[HSE06@PBE] In2SeS, two-dimensional crystal: computed minimum vertical band gap = 2.699 eV
[HSE06@PBE] monoclinic Ge2NPO (Cc, no. 9), under biaxial strain of +3.6% in the (001) plane, other dimensions fixed: computed minimum vertical band gap = 3.099 eV
[TPSS] tetragonal HfTiO4 (I41md, no. 109), +2.25% (001) biaxial strain: computed minimum vertical band gap = 2.552 eV
[HSE06@PBE] high-temperature tetragonal NbPO5: computed minimum vertical band gap = 5.668 eV
[r²SCAN] Cs2PtCl3I3 (R3m): computed minimum vertical band gap = 1.440 eV
[GW (G0W0@PBEsol)] wurtzite BAs: computed minimum vertical band gap = 2.819 eV; vs measured: BAs (F-43m): smallest direct gap 4.12 eV (298 K, ellipsometry)
[HSE06@PBE] orthorhombic BaPbZr2O6 (Pmm2, no. 25), external pressure of 2.5 GPa: computed minimum vertical band gap = 5.029 eV
[HSE06@PBE] monoclinic Cs2Sn4Cl5Br5 (Cm, no. 8), ε_[100] = -1.2%, uniaxial: computed minimum vertical band gap = 3.846 eV
[revTPSS] trigonal YLuO3 (P3m1, no. 156), +3.6% (0001) biaxial strain: computed minimum vertical band gap = 4.280 eV
[GW (G0W0@PBE)] rhombohedral Al2PAs (R3m, no. 160), external pressure of 1.5 GPa: computed minimum vertical band gap = 2.947 eV
[HSEsol] orthorhombic Bi2Se3 (Pnma, no. 62), -4.5% (010) biaxial strain: computed minimum vertical band gap = 0.997 eV; vs measured: unstrained Bi2Se3 (R-3m): band gap 0.3 eV (298 K)
[GGA-PBEsol] orthorhombic Ti3N2O3 (Cmcm, no. 63), fixed Zr3N2O3 cell: computed minimum vertical band gap = 1.881 eV